{"compound": "amorphous form of InGaZnO₄", "system": "O atom (bonded to 1 In, 1 Ga and 2 Zn; 3.35 Å from the defect) at an O vacancy holding one H (charge -1; as H on metal; the missing O was bonded to 1 In, 1 Ga and 1 Zn; nearest metals Ga at 1.8 Å, Zn at 2.1 Å, In at 2.6 Å, Zn at 2.7 Å and Zn at 3.3 Å)", "method": "HSE06 on r2SCAN geometries", "remark": "such values missed their lab check; a learned potential made the glass; it may ionize in a larger cell; metals trap two of the electrons, and in HSE06 such forms are almost never as stable as charge +1; includes a lasting rearrangement of the glass", "NQCC C_Q for ¹⁷O [MHz]": 2.37}
{"compound": "a-MoO₃ surface (4.1 OH nm⁻²) representing the native oxide of molybdenum", "system": "reaction C4H9S* → C4H8 + SH* at a full inhibitor layer of butanethiol (bound by BuSH + OH* → C4H9S* + H2O; 4.1 per nm²), 1.46 nm² supercell", "method": "rev-vdW-DF2//r2SCAN+rVV10", "remark": "r2SCAN+rVV10 missed its lab check on layers' densities and losses; its electronic state is in doubt; may be too low, as electrons probably enter the slab's coarsely sampled conduction band; one patch of a glass that a learned potential made", "reaction barrier [eV]": 2.04}
{"compound": "hydrogen in-diffusion at Cu(111)", "system": "the most weakly bound atom of an adsorbed layer of 15.8 H atoms/nm² (8 per cell), with the others left on the surface, from its most stable site up to 2.15 Å deep to that 2.15 to 4.3 Å deep, no tunneling", "method": "RPBE + harmonic transition-state theory on rescaled rev-vdW-DF2 geometries and vibrations", "remark": "not checked against measurements; metastable, as a structure with another adatom moved lies lower; the saddle leads to a state with another adatom moved", "base-10 logarithm of the rate constant in s⁻¹ at 200 °C": 10.4, "base-10 logarithm of the rate constant in s⁻¹ at 300 °C": 10.8, "base-10 logarithm of the rate constant in s⁻¹ at 400 °C": 11.2}
{"compound": "polar Pca2₁ phase of Hf₀.₅Zr₀.₅O₂ with 6.25 cat.% La and compensating vacancies on 1.56% of O sites", "system": "(001) film, -2% biaxial strain, Hf₁₅Zr₁₅La₂O₆₃ SQS cell, homogeneous polarization switching with polar and spacer layers interchanged", "method": "r2SCAN+rVV10", "VTS per cation [Å^3]": 33.25, "calculated band gap (at the transition state) [eV]": 4.0}
{"compound": "gas-phase dissociative electron attachment e⁻ + ZnEt2(NHMe2) → ZnEt(NHMe2) + C2H5⁻", "method": "r2SCAN-D4//ωB97X-D3(BJ)", "remark": "not checked against measurements", "minimum energy thermochemically required for the reaction at 0 K [eV]": 3.08}
{"compound": "clean Mo(110)", "system": "reaction AlMe2(OiPr) → AlMe(OiPr)* + Me* (AlMe2(OiPr) = isopropoxodimethylaluminium), 1.12 nm² periodic slab, gas held at 10 Pa", "method": "transition-state theory on optB88-vdW//r2SCAN+rVV10", "remark": "r2SCAN+rVV10 missed its lab check on sticking probabilities; a higher saddle may lie on the way", "log10 of the net turnover frequency in s⁻¹ at 150 °C, neglecting competing reactions": 4.4, "log10 of the net turnover frequency in s⁻¹ at 250 °C, neglecting competing reactions": 4.2, "log10 of the net turnover frequency in s⁻¹ at 350 °C, neglecting competing reactions": 3.7, "log10 of the net turnover frequency in s⁻¹ at 450 °C, neglecting competing reactions": 3.3}
{"compound": "fluorinated monoclinic HfO2(001), with 7.6 bridging F per nm²", "system": "recoil ejection of F from the surface, kick along the outward normal to the F atom, which has 2 F-Hf bonds to the surface and is outermost, 1.06 nm² cell at 0 K, one trajectory after a recoil of 8.735 eV", "method": "r2SCAN molecular dynamics", "remark": "the fragment may still share charge with the slab where its flight was stopped", "peak restoring force on F [eV/Å]": 3.36, "outward z-displacement of F at max. force [Å]": 0.89, "ejection angle from the surface normal as the F clears the surface [°]": 8, "E_kin,∥(F) on clearing the surface [eV]": 0.04, "lattice kinetic energy as the departing F atom clears the slab [eV]": 0.32, "maximum substrate atom displacement at the moment of F escape [Å]": 0.33}
{"compound": "unsupported 6-cation-layer Hf₀.₅Zr₀.₅O₂ (110) slab cleaved from the tetragonal P42/nmc phase", "system": "3.6 × 3.6 × 5.2 Å cell setting, Hf/Zr ordered in alternate layers, 1 excess O bound as peroxide per 26 Å² of each surface", "method": "LDA on r2SCAN+rVV10 geometries", "remark": "not checked against measurements; it may have no barrier to the lower form; only metastable", "E_surf (mean of both faces, relative to the crystal and free O2 at 0 K) [J m⁻²]": 1.8, "E_rel w.r.t. monoclinic P21/c bulk and O₂(g) at 0 K [meV per cation]": 584.6, "surface peroxide formation energy E_f per extra O atom (bare slab reference, O₂ reservoir, negative if favorable) [eV]": -0.583, "magnitude of the vacuum-level offset between the two faces [eV]": 0.07}
{"compound": "zircon-type HfSiO₄", "system": "missing silicon atom (v_Si), charge -1, spin 1/2, about C1 symmetry, nucleus: Hf with 8 O at 2.08 to 2.26 Å, 3.08 Å from the atom with the most spin", "method": "DFT-HSE06", "net unpaired spin inside the atomic Voronoi polyhedron [electrons]": 0.003, "integrated d spin density inside the atomic PAW sphere [electrons]": 0.003}
{"compound": "Al/Rh-terminated RhAl(110) with adsorbed Al(CH₂CHCH₂)Cl₂", "method": "detailed balance with unit sticking on r2SCAN+rVV10//rev-vdW-DF2", "remark": "the same calculation in rev-vdW-DF2 missed its lab check on binding energies", "log10 of the desorption rate constant in s⁻¹ at 200 °C": -10.9, "log10 of the desorption rate constant in s⁻¹ at 300 °C": -5.7, "log10 of the desorption rate constant in s⁻¹ at 400 °C": -2.1}
{"compound": "hexagonal SiC", "space_group": "P6₃mc", "system": "single-layer Shockley stacking fault, (2,4) in Zhdanov's notation, in the (0001) plane, 6H, Zhdanov sequence along the outward normal of the Si face", "method": "LDA on r2SCAN geometries", "−eΔφ across the fault, going toward the cation face (φ = electrostatic potential) [eV]": 0.000}
{"compound": "gas-phase dissociative ionization e⁻ + GeCl2(OMe) → GeCl(OMe) + Cl⁺ + 2 e⁻", "method": "r2SCAN-D4//ωB97X-D3(BJ)", "remark": "not checked against measurements", "minimum energy thermochemically required for the reaction at 0 K [eV]": 15.07}
{"compound": "amorphous Ir20Al80", "system": "melt-quenched", "method": "DFT-PBEsol", "remark": "a learned potential made the glass", "smallest distance between two iridium atoms [Å]": 2.73, "smallest distance between iridium and aluminum atoms [Å]": 2.39, "smallest distance between two aluminum atoms [Å]": 2.45}
{"compound": "a-In-Ga-O (cation ratio In:Ga = 3:1)", "system": "In atom (neighbours O at 2.12, 2.13, 2.27 and 2.34 Å; H at 1.69 Å; nearest metal In at 3.23 Å; 1.69 Å from the defect) at interstitial H (charge -1; as H on metal; nearest metals In at 1.7 Å, Ga at 2.3 Å, In at 3.0 Å, Ga at 3.2 Å and Ga at 3.2 Å)", "method": "HSE06 on r2SCAN geometries", "remark": "such values missed their lab check, which had only other elements; a learned potential made the glass; the structure isn't a minimum in HSE06; usually not the lowest form at this charge; includes a lasting rearrangement of the glass", "nuclear quadrupole interaction constant C_Q(¹¹⁵In) [MHz]": -560, "quadrupolar asymmetry": 0.35}
{"compound": "F-bearing a-SiO₂ in a rearranged geometry after 1:2 exchange of O for F at 2.1 O sites/nm²", "system": "1.45 nm² surface cell", "method": "r2SCAN+rVV10", "remark": "one patch of a glass that a learned potential made", "q_F from Bader charge analysis, averaged over added F with 1 Si in the first coordination shell [e]": -0.86, "⟨d(F–Si)⟩ for added F bonded to 1 Si [Å]": 1.571}
{"compound": "the aqueous reaction HF + Si(OH)(SiH3)2(OSiH3) → SiF(OH)(SiH3)(OSiH3) + SiH4", "system": "undissociated molecules at 1 mol/L in pure water, no explicit solvent", "method": "PBE0-D3(BJ)/SMD//B3LYP-D4", "remark": "checked against only a few measurements; the continuum hydrates HF too weakly", "Gibbs free energy change for the reaction at 25 °C [kJ mol⁻¹]": -139.6}
{"compound": "N_O in amorphous In-Ga-Zn-O (In:Ga:Zn = 3:1:1)", "system": "O site, d(O–In) = 2.12, 2.24, 2.34, 2.37 Å in the pristine structure", "method": "HISS", "remark": "a learned potential made the glass; not checked against measurements, and a related check on crystals missed; a single hole may be bound too weakly; one site in one model; includes a lasting rearrangement of the glass", "effective correlation energy U [eV]": -0.73}
{"compound": "hexagonal wurtzite AlN with 4.17% anion-site As doping", "system": "no applied stress or strain, Al₄₈N₄₆As₂ cell, mono-domain", "method": "r2SCAN+rVV10", "clamped-ion piezoelectric constant e33 [C/m2]": -0.44, "internal-strain contribution to the piezoelectric constant e33 [C/m2]": 1.87, "elastic stiffness coefficient C33, clamped-ion contribution [GPa]": 457}
{"compound": "reaction between surface-bound Ta(NH)Cl₄ and one hydrogen adatom to give Ta(NH)Cl₃ and HCl, both adsorbed, on the N-terminated (10-11) face of epsilon-phase TaN", "method": "rev-vdW-DF2", "remark": "this method missed its lab check; a bond is so stretched that an adsorbate may be little more than its pieces; the barrier may be far too high, as the path may not begin at the reactant's lowest pose; only an estimate, as no saddle converged; a reactant or product has no intact minimum", "transition-state energy relative to the separately adsorbed reactants [eV]": 2.40}
{"compound": "the reaction ScI2* → ScI* + I* on Al/Sc-terminated Al3Sc(111)", "method": "r2SCAN+rVV10//rev-vdW-DF2", "remark": "the same calculation in rev-vdW-DF2 missed its lab check", "activation barrier relative to the adsorbed reactant [eV]": 0.90}
{"compound": "Al(acac)Cl adsorbed on Al-terminated RuAl(100)", "system": "acac: acetylacetonate", "method": "r2SCAN+rVV10//rev-vdW-DF2", "remark": "the same calculation in rev-vdW-DF2 missed its lab check", "E_form (ref. Al(s), CH₄(g), H₂O(g), HCl(g), H₂(g)) [eV]": 0.63}
{"compound": "amorphous Al₂O₃ surface bearing 7.2 OH groups per nm²", "system": "Mo(CO)6 adsorbed on a full inhibitor layer of ethanol (bound by EtOH + OH* → C2H5O* + H2O; 5.4 per nm²), less one molecule per cell,, 1.11 nm² supercell", "method": "transition-state theory on r2SCAN+rVV10", "remark": "not checked against measurements; one patch of a glass that a learned potential made; the slab has a lower form; with estimated vibrations", "Arrhenius E_des for intact molecular desorption at 250 °C [eV]": 0.64, "log10 A (s⁻¹), molecular desorption, 250 °C": 17.2, "common logarithm of k_des in s⁻¹ for the molecularly adsorbed species leaving intact at 150 °C": 9.6, "common logarithm of k_des in s⁻¹ for the molecularly adsorbed species leaving intact at 250 °C": 11.1, "common logarithm of k_des in s⁻¹ for the molecularly adsorbed species leaving intact at 350 °C": 12.0}
{"compound": "L12 LaSn3", "space_group": "Pm-3m", "method": "LAK", "remark": "not checked against measurements; the lattice has imaginary phonons at 295 K in one or more functionals", "spin-summed Fermi surface area [Å⁻²]": 32.5, "mean Fermi velocity vF [×10⁵ m/s]": 10.5, "density of states at the Fermi level [states/(eV atom)]": 0.604}
{"compound": "a-In-Ga-O (cation ratio In:Ga = 1:2)", "system": "O atom (bonded to 1 In and 2 Ga; 2.41 Å from the defect) at interstitial H (charge +1; as a hydroxyl; nearest metals Ga at 2.4 Å, Ga at 2.4 Å, Ga at 2.7 Å, Ga at 2.8 Å and Ga at 3.0 Å)", "method": "DFT-r2SCAN", "remark": "such values missed their lab check; a learned potential made the glass; includes a lasting rearrangement of the glass", "NQCC C_Q for ¹⁷O [MHz]": 5.64, "quadrupolar asymmetry": 0.46}
{"compound": "reaction 6 Pt(CH2CHCH2)2(g) + 5 SiH3N(CH3)2(g) → Pt6Si5(s) + 12 CH3CHCH2(g) + 4 HN(CH3)2(g) + CH3NCH2(g)", "method": "ωB97M(2) with measured sublimation enthalpies and rev-vdW-DF2's formation energy of the solid", "remark": "the same calculation in ωB97M-V missed its lab check", "enthalpy change of the reaction at 298 K [eV]": -16.42}
{"compound": "(111) surface of iridium with 25% of its fcc hollows occupied by oxygen in a 2×2 superstructure", "system": "N atom (bonded to 2 C and Ti, and to Ir of the surface; one of 2 alike) of intact adsorbed Ti(NMe2)4, θ = 0.98 nm⁻²", "method": "RPBE ΔSCF on r2SCAN+rVV10 geometries", "remark": "its lab check passed, but had no case like this; partly dissociated, with a bond stretched by over 18%", "N 1s BE (vs. EF, one-point calibration to experiment) [eV]": 397.78}
{"compound": "the transition state of the gas-phase reaction HfCpCl3 + Si(OOH)(OSiH3)3 → Hf(OOSi(OSiH3)3)Cl3 + CpH", "system": "singlet path; second reactant: a molecular model of a hydroperoxide; surface modeled: silica", "method": "ωB97X-D3(BJ)", "remark": "another of the model's groups binds in the highest saddle, which may lie too low", "forming H–C bond length [Å]": 1.39, "Mayer bond order of the forming H-C bond": 0.47}
{"compound": "the reaction C2* → 2 C* on Ru(0001) precovered with 11.8 F per nm²", "system": "1.02 nm² cell", "method": "harmonic transition-state theory on RPBE//rev-vdW-DF2", "remark": "the layer rearranges into a higher form than its reference, and a lower one may exist; the barrier may be too high, as the path starts above the reactants' lowest state", "log10 k_fwd (s⁻¹) at 200 °C": -7.1, "log10 k_fwd (s⁻¹) at 300 °C": -3.6, "log10 k_fwd (s⁻¹) at 400 °C": -1.1}
{"compound": "the gas-phase dissociation GaH2Ph → GaHPh + H", "method": "B2GP-PLYP-D3(BJ)//ωB97X-D3(BJ)", "remark": "not checked against measurements", "BDE at 0 K [eV]": 3.39}
{"compound": "gaseous Si(nPr)Cl3", "system": "name: trichloro(propyl)silane", "method": "ωB97M-V without VV10//ωB97X-D3(BJ)", "dipole moment [D]": 2.15}
{"compound": "amorphous oxide with a metal composition of In:Ga:Zn = 4:1:1", "system": "O atom (bonded to 3 In and 1 Zn; 2.88 Å from the defect) at an O vacancy holding two H (charge 0; as two H on metals; the missing O was bonded to 3 In and 1 Zn; nearest metals In at 2.1 Å, In at 2.1 Å, In at 2.1 Å, In at 3.3 Å and In at 3.8 Å)", "method": "DFT-r2SCAN", "remark": "not checked against measurements; a learned potential made the glass; includes a lasting rearrangement of the glass; with the core hole its sign may differ", "initial-state O 1s core-level binding energy shift relative to the O average in the defect-free film [eV]": -0.16, "initial-state chemical shift of the O 1s XPS binding energy from the same atom's defect-free value [eV]": 0.00}
{"compound": "the Σ11 (441)/(-2-25)[1-10] asymmetric tilt grain boundary in bcc Ta", "method": "PBEsol + Landauer transport", "remark": "the same calculation in r2SCAN missed its lab check; may depend on the cell's size", "resistance–area product (RA) [fΩ m²]": 0.850, "average electron reflection coefficient, incident from the (441) grain [%]": 59.9, "average electron reflection coefficient, incident from the (-2-25) grain [%]": 60.3, "Landauer conductance divided by cross-sectional area [×10¹⁵ S/m²]": 0.7066}